[TASK] an O vacancy with 2 N in place of 2 O beside it near the interface of amorphous Al2O3 on amorphous InGaZnO4, 0.2 Å into the amorphous InGaZnO4 from interface 1 (remark: one site in one model; shallow levels aren't counted; includes a wider rearrangement of the stack): equilibrium trap charge state with E_F at E_v of a-InGaZnO4 = 4 e, stable defect charge for the Fermi level at the bottom of the conduction band of amorphous InGaZnO4 = 0.00 e
[TASK] W_Ga with an additional H near the a-SiO2/a-InGaZnO4 interface, model 2, at a depth of 2.5 Å in amorphous InGaZnO4 from interface 1 (remark: one site in one model; shallow levels aren't counted; the passivant doesn't stay bonded at the defect; includes a wider rearrangement of the stack; its depth differs with its charge): equilibrium trap charge state with E_F at E_v of a-InGaZnO4 = 4 e, stable defect charge for the Fermi level at the bottom of the conduction band of amorphous InGaZnO4 = 0.00 e
[HISS] an O vacancy near the interface of amorphous HfO2 on amorphous InGaZnO4, 6.5 Å into the amorphous InGaZnO4 from interface 2, at a site bonded to 1 Ga + 1 In + 1 Zn (remark: one site in one model; shallow levels aren't counted; a nearby site is lower; a lower state of another sort isn't counted; a lower structure may be missing): equilibrium trap charge state with E_F at E_v of a-InGaZnO4 = 2 e, stable defect charge for the Fermi level at the bottom of the conduction band of amorphous InGaZnO4 = 0.00 e